Crystal; Space group; Case; Functional; Calculated energy band gap [eV]
MoTiTe4; P4/mmm, tetragonal; (001) plane strained biaxially by -0.75%; HSE06 hybrid DFT; 0.00
γ-Zn3P2O8; -; shear strain of +4.5% between the [001] and [010] directions; HSE06 hybrid DFT; 5.57